Within r²SCAN+rVV10, Na₂Ag₂PaTe₄ (sodium silver protactinium telluride) in No. 12 is found to have a magnetic moment of 0.00 μB per atom.
Within r²SCAN+U, Rb₂NaUBr₆ (rubidium sodium uranium bromide) in No. 14 is found to have a magnetic moment of 0.30 μB per atom.